formula  theory  remark  result
Mo(110)/LaAlO<sub>3</sub>(10−14) stack  r2SCAN+rVV10 with HSE06 band edges  -  electron injection barrier 1.28 eV
Pm-3m NiAl(110) on Pna21 ZnGeN2(010)  r2SCAN+rVV10 with HSE06 band edges  this method failed a lab check: a barrier's change between two metals on one substrate  electron injection barrier 1.19 eV; hole injection barrier 2.08 eV
amorphous Si<sub>0.7</sub>Al<sub>0.3</sub>O<sub>1.35</sub>N<sub>0.34</sub>–GaN interface  r2SCAN with hybrid band edges  a learned potential made the glass; this method failed a lab check: barrier for electrons  ΔE<sub>c</sub> (Si<sub>0.7</sub>Al<sub>0.3</sub>O<sub>1.35</sub>N<sub>0.34</sub> relative to GaN) 3.638 eV
crystalline Pt on amorphous Al2O3 with 7 O/nm² between them  r2SCAN with HSE06 band edges  a learned potential made the glass; doubtful  hole injection barrier 1.731 eV
PtCoO<sub>2</sub>/diamond(110)  r²SCAN  -  areal energy density of the interface 3.17 J/m²
VBr<sub>2</sub> (2L)  r2SCAN+rVV10  this method failed a lab check: normal stiffness  perpendicular interlayer spring constant per unit area (k<sub>⊥</sub>) 42.2 GPa/nm
amorphous LuTaO<sub>4</sub>–Ge interface  r2SCAN with hybrid band edges  a learned potential made the glass; this method failed its lab check  ΔE<sub>c</sub> (LuTaO<sub>4</sub> relative to Ge) 2.409 eV; ΔE<sub>v</sub> (hole barrier) 2.942 eV
Pm-3m MgAg(110) on Pmc21 AlInN2(100) [wurtzite (11-20)]  r2SCAN+rVV10  this method failed a lab check: work of separation  work of separation per unit area 2.35 J/m²
crystalline Pt<sub>3</sub>Sc in contact with amorphous Al<sub>2</sub>O<sub>3</sub>  r2SCAN with HSE06 band edges  a learned potential made the glass; doubtful  hole injection barrier 3.662 eV
Pd/GaSb(001)  r²SCAN  -  areal energy density of the interface -1.85 J/m²
TaMoN on AlGaAs2(110)  r²SCAN  -  areal energy density of the interface 0.71 J/m²
crystalline V<sub>3</sub>TaN<sub>4</sub> in contact with amorphous ZrO<sub>2</sub>, with 2 O/nm² at the interface  r²SCAN  a learned potential made the glass; this method failed its lab check  effective work function of the metal on the dielectric 4.026 eV
ML SnO/ZrN(100) interface  r2SCAN+rVV10 with HSE06 band edges  this method failed a lab check: a barrier's change between two contacts, against spectra  electron injection barrier 1.052 eV; hole injection barrier 2.936 eV
MgPSe<sub>3</sub>/WSe<sub>2</sub> heterobilayer  HSE06 with r2SCAN's spin-orbit shift  -  theoretical band gap E<sub>g</sub> of WSe<sub>2</sub> 1.720 eV; theoretical band gap E<sub>g</sub> of MgPSe<sub>3</sub> 3.039 eV
amorphous Zr<sub>0.7</sub>Tb<sub>0.3</sub>O<sub>1.13</sub>N<sub>0.48</sub>–GaN interface  r2SCAN with hybrid band edges  a learned potential made the glass; 4f levels left out  ΔE<sub>v</sub> (hole barrier) -0.052 eV
rhombohedral Pd<sub>20</sub>Te<sub>7</sub>(01-12)/cubic ScAs(100) junction  r2SCAN+rVV10  -  work of separation per unit area 1.61 J/m²; shortest nearest-neighbor distance across the interface 2.52 Å; contact potential difference Φ(Pd<sub>20</sub>Te<sub>7</sub>) − Φ(ScAs) 0.35 eV
orthorhombic Sb<sub>2</sub>S<sub>3</sub>(100)/hexagonal Si<sub>3</sub>N<sub>4</sub>(10-10) junction  r2SCAN+rVV10  -  work of separation per unit area 0.87 J/m²; shortest nearest-neighbor distance across the interface 2.05 Å; interfacial dipole energy -1.78 eV
ScPt3 on GaN(000-1)  r2SCAN with HSE06 band edges  this method failed its lab check  electron injection barrier -0.35 eV; hole injection barrier 3.50 eV
P21/c La2Si2O7(001) on P42/mnm MnO2(101)  r2SCAN+rVV10  -  work of separation per unit area 1.56 J/m²; shortest nearest-neighbor distance across the interface 1.86 Å; interfacial dipole energy -1.01 eV
Cmc21 Sr2Nb2O7(010) on I-42d ZnSiAs2(110)  r2SCAN+rVV10  -  work of separation per unit area 1.01 J/m²; shortest nearest-neighbor distance across the interface 1.73 Å; interfacial dipole energy -1.48 eV
cubic MgPd(110)/chalcopyrite AgInTe<sub>2</sub>(110) junction  r2SCAN+rVV10  this method failed a lab check: work of separation  work of separation per unit area 1.22 J/m²
ZrGe on Ge(110)  r2SCAN with HSE06 band edges  -  electron injection barrier 0.64 eV; hole injection barrier 0.01 eV
amorphous La0.8P0.2O1.7 on 4H-SiC  r2SCAN with hybrid band edges  a learned potential made the glass; this method failed a lab check: barrier for electrons  ΔE<sub>c</sub> (La<sub>0.8</sub>P<sub>0.2</sub>O<sub>1.7</sub> relative to 4H-SiC) 1.181 eV
tetragonal CdSiAs<sub>2</sub>(101)/rock-salt MgO(100) junction  r2SCAN+rVV10 with HSE06 band edges  -  valence band lineup (CdSiAs<sub>2</sub> measured from MgO) 1.99 eV; conduction band lineup (CdSiAs<sub>2</sub> measured from MgO) -3.25 eV